{"compound": "a-InGaZnO4 (low density, 5.53 g/cc)", "system": "O atom (bonded to 2 In and 1 Ga; 3.11 Å from the defect) at interstitial H (charge -1; as a hydroxyl; nearest metals In at 2.5 Å, In at 2.7 Å, Zn at 2.7 Å, In at 2.7 Å and In at 2.9 Å)", "method": "DFT (r2SCAN)", "remark": "not checked against measurements; a learned potential made the glass; metals trap two of the electrons, and in HSE06 such forms are almost never as stable as charge +1; includes a lasting rearrangement of the glass; without the cell's charged background, about 0.2 eV higher per unit of positive charge; with the core hole its sign may differ", "initial-state O 1s core-level binding energy shift relative to the O average in the defect-free film [eV]": -0.11, "ΔE_B(O 1s, initial state) with respect to the same site in the defect-free cell [eV]": -0.43}